When Li2SrTe2 (I4/mmm) is calculated with revTPSS (remark: doubtful: it includes the strain energy of another functional's geometry), the formation energy per atom is -1.31 eV atom⁻¹.

We ran MS0 on MoZnO4 (P21/c) (remark: doubtful: it includes the strain energy of another functional's geometry) and found that its formation energy per atom is -1.90 eV atom⁻¹. As measured, MoZnO4 (P-1) has a formation enthalpy of -1139.7 kJ/mol.